First-principles data

When Tc on Ge's site in rutile GeO2 (space group P42/mnm) (charge +2, spin 1/2, about D2h symmetry, nucleus: Ge with 6 O at 1.85 to 1.99 Å, 3.5 Å from the atom with the most spin, mean of 4 alike) is calculated with PBEsol on HSE06 geometries (remark: the sign means little, as η is near 1), the quadrupole coupling eQVzz/h of ⁷³Ge is -18.5 MHz.